DFT results

According to ωB97M-V/SMD//B3LYP-D4, the reaction intermediate for Ge–O bond cleavage by F⁻ in GeH2(SiH3)-OH (SiGe cluster model) in aqueous solution (3 further explicit waters, etchant at 1 mol/L, associative path; at this point: adduct) has a Ge–O(leaving group) Wiberg bond index of 0.54, an intrinsic atomic orbital partial charge on the central germanium atom of 0.67 e, an intrinsic atomic orbital (IAO) charge of the departing oxygen of -0.90 e and a Wiberg bond index of the newly formed Ge–F bond of 0.23.
At the ωB97M-V/SMD//B3LYP-D4 level, the sixth transition state in the aqueous cleavage of the Ge-O bond of GeF3-OSi(OH)3 (a cluster model of a silicate of Ge) by OH⁻ (3 further explicit waters, etchant at 1 mol/L, associative path; at this point: Ge-O breaks) shows a Ge–O(leaving group) Wiberg bond index of 0.08, an intrinsic atomic orbital partial charge on the central germanium atom of 1.83 e and an intrinsic atomic orbital (IAO) charge of the departing oxygen of -0.91 e.
At the ωB97M-V/SMD//B3LYP-D4 level, the third transition state in the aqueous cleavage of the Ge-O bond of Ge(OH)3-OSiH3 (a cluster model of SiGe's oxide) by acid hydrolysis with H3O⁺ (6 further explicit waters, etchant at 1 mol/L, associative path; at this point: Ge-O breaks and 2 H transfers) shows a Ge–O(leaving group) Wiberg bond index of 0.33, an intrinsic atomic orbital partial charge on the central germanium atom of 1.75 e and an intrinsic atomic orbital (IAO) charge of the departing oxygen of -0.84 e.
According to ωB97M-V/SMD//B3LYP-D4, the second transition state in the aqueous cleavage of the Ge-O bond of Ge(GeH3)(OH)2-OGeH3 (a cluster model of germanium's native oxide) by OH⁻ (3 further explicit waters, etchant at 1 mol/L, associative path; at this point: Ge-O breaks) has a Ge–O(leaving group) Wiberg bond index of 0.20, an intrinsic atomic orbital partial charge on the central germanium atom of 1.33 e and an intrinsic atomic orbital (IAO) charge of the departing oxygen of -0.96 e.